Simulation summary

BaLa2Co [P-3m1], (11-20) surface, 6.1 Å thick layer by HSE06 → density of states N(E) averaged over approximately EF ± 0.2 eV 0.890 states/eV per atom
Zr2Ni7 [C2/m], (001) surface, 11.9 Å thick layer by PET-OMat-S (machine-learned potential) → surface energy per unit area 2.14 J/m^2
Sr2Bi2O5 [Pnma] by HSE03 → computed maximum bandgap in the neighbourhood of the Fermi energy 3.062 eV, computed ε(lowest unoccupied) − ε(highest occupied) 3.062 eV
Li2TlAsI6 [R-3], (10-10) surface, 8.3 Å thick layer by MS2 → ionization potential 6.23 eV
InGa3Al2P6 [C2] by HSE06 → computed Eg 2.26 eV
GaAlNP [P3m1] by PET-OMat-S (machine-learned potential) (remark: without LO-TO splitting) → highest phonon wavenumber at q = 0 (without LO–TO splitting) 643 cm⁻¹
Ga3PAs2, (010) film, about 10 Å thick ({10-10} on the underlying hexagonal axes), with Bi for the outermost As by PBEsol (remark: doubtful) → work function 3.55 eV
ZrSe2Cl2 [C2/m] by r2SCAN+D3(BJ) (remark: doubtful) → orientationally averaged effective hole mass (harmonic average) 1.082 m_0